Simulation summary

When a Ni interstitial (Niᵢ) in monoclinic HfO₂ in P2₁/c, #14 (charge +2, atom: Hf with 7 O at 2.04 to 2.20 Å, 3.0 Å from the defect) is calculated with PBEsol ΔSCF on r2SCAN geometries (remark: such values missed their lab check, which had only other elements; the frozen core may make Hf's shifts 10 to 20% too large), the change in hafnium 4f binding energy from its perfect-crystal value is 0.58 eV.
We ran r2SCAN+rVV10 on one Rh atom on suspended single-layer h-BN with a 21.8° tilt GB made of 5-7 rings, N-N bonded (remark: this method missed its lab check) and found that its binding energy at the most stable site, relative to the free atom (positive = bound) is 1.70 eV, its relative energy of the deepest site (zero: Rh atom in its bulk) is 4.09 eV and its energy at the most stable site relative to an adatom on the pristine sheet is -0.70 eV.
We ran PBE0-D3(BJ)/SMD//B3LYP-D4 on the aqueous cleavage of the Si-Ge bond of SiH2(GeH3)-GeH3 (a cluster model of SiGe) by HF with HCl (3 further explicit waters, etchant at 1 mol/L, its parts already together, direct path with no adduct) (remark: this method missed its lab check; ωB97M-V's barriers for Ge and SiGe are far above those from measured etch rates) and found that its free energy of activation ΔG_act (25 °C, max. rise from reactants or any prior minimum) is 119.9 kJ/mol and its per-bond log10 TST rate (rate in s⁻¹) for 1 M preassociated etchant at T = 25 °C is -8.2.
We ran LDA on rutile-type TiO₂ with 1 Te substituted for Ti per 16 formula units (stress-free, space group Fmm2, the ideal rutile cell's axes a ≤ b, single domain at 0 K and fixed strain) (remark: the same calculation in r2SCAN+rVV10 missed its lab check; functionals disagree on how polar it is; undoped rutile TiO2 comes out much too soft) and found that its dielectric constant along c between fields of ±1 MV/cm is 292, its electric-field-induced polarisation in the c direction at 1 MV/cm is 25.78 μC/cm² and its c-axis energy storage density (ESD) at 1 MV/cm is 9.91 J/cm³.
When the etch step (*Ge)2(*GeH)GeH + H2O(g) → (*Ge)2(*GeH)Ge(OH) + H2(g) (H2O replacing H) on hydrogen-passivated Ge(100)-2×1 surface with one hydrogen atom on each dimer atom (1.28 nm² cell) is calculated with RPBE//r2SCAN+rVV10 (remark: not checked against measurements), the E_ads of the reactant (negative if bound) is 0.08 eV, the E_rxn (non-interacting products minus non-interacting reactants) is 0.10 eV, the reaction energy from separated reactants to adsorbed products is 0.13 eV and the energy required to desorb the volatile reaction product is -0.03 eV.
We ran r2SCAN molecular dynamics on the recoil ejection of O from the surface of W(110), with half a layer of O in threefold hollows (2×1) (kick along the outward normal to the O atom, which has 3 O-W bonds to the surface and is outermost, 1.13 nm² cell at 0 K) (remark: this method missed its lab check on differences between elements' cohesive energies; from the kinematics of one elastic head-on hit from behind, so not a sputtering threshold) and found that its lowest helium ion kinetic energy that can impart the threshold recoil is 11.8 eV, its lowest neon ion kinetic energy that can impart the threshold recoil is 7.67 eV, its lowest argon ion kinetic energy that can impart the threshold recoil is 9.26 eV, its lowest krypton ion kinetic energy that can impart the threshold recoil is 14.0 eV, its lowest xenon ion kinetic energy that can impart the threshold recoil is 19.5 eV and its electron energy at which the maximum energy transfer T_max equals the threshold recoil energy is 52.5 keV.
We ran rev-vdW-DF2 on PH₃(ads) → PH₂(ads) + H(ads) on the Ru(0001) surface (remark: the saddle is mainly another motion than the bond's breaking) and found that its d(P–H) at the transition state for the bond being cleaved is 1.44 Å, its absolute value of the transition-state imaginary frequency, frozen slab is 85 cm⁻¹, its net Bader charge on the adsorbate in the activated complex is 0.13 e and its ΔZPE‡ (forward) is -0.02 eV.
When P42/nmc-phase HfO₂ whose cation sites are 12.5% Er and whose O sites are 3.12% vacant, the vacancies compensating the dopant (stress-free, one quasi-random Hf28Er4O62 cell) is calculated with HSE (remark: not checked against measurements; the tetragonal cell is distorted, and is tetragonal only on average; 4f levels left out), the calculated band-gap energy (counting any defect levels) is 6.0 eV.